Calculated properties

bare Si(100), with buckled dimers (p(2×2)), one impact of a neutral 25 eV H atom, incident along the normal, aimed at a point 0.1 Å from the highest Si atom, on a line that passes 0.10 Å from Si at the top and 1.82 Å from Si 1.4 Å below the top, slab at 0 K, depths below the host's highest atom, negative above it
functional: r2SCAN molecular dynamics
remark: the pseudopotentials make the closest collision's repulsion too low; one trajectory, not a mean
distance from the projectile to the nearest atom at 0.1 fs: 3.07 Å
distance from the projectile to the nearest atom at 1 fs: 2.44 Å
distance from the projectile to the nearest atom at 1.9 fs: 1.81 Å
distance from the projectile to the nearest atom at 2.8 fs: 1.18 Å
distance from the projectile to the nearest atom at 3.9 fs: 0.65 Å
distance from the projectile to the nearest atom at 4.4 fs: 0.77 Å

bare W(100), one impact of a neutral 8 eV He atom, incident along the normal, on a line that passes 1.86 Å from W at the top and 1.91 Å from W at the top, slab at 0 K, depths below the host's highest atom, negative above it
functional: r2SCAN molecular dynamics
remark: one trajectory, not a mean
distance from the projectile to the nearest atom at 0.7 fs: 3.51 Å
distance from the projectile to the nearest atom at 4 fs: 2.98 Å
distance from the projectile to the nearest atom at 7.4 fs: 2.51 Å
distance from the projectile to the nearest atom at 10.9 fs: 2.13 Å
distance from the projectile to the nearest atom at 14.7 fs: 1.89 Å
distance from the projectile to the nearest atom at 19.3 fs: 1.62 Å